DFT results

With r2SCAN+rVV10, we obtain for a single H$_{2}$S molecule on freestanding monolayer h-BN with a pore formed by removing one N atom and its three neighbors and replacing the 6 edge atoms with O (transition-state structure for through-plane transport) a longest S-H bond length in the molecule of 1.318 Å, a widening of the opening (mean in-plane move of the nearest atoms away from the guest) of 0.10 Å, a largest displacement of an atom of the sheet of 0.94 Å, a deformation energy of the sheet of 0.93 eV and a net spin moment of 0.00 μB.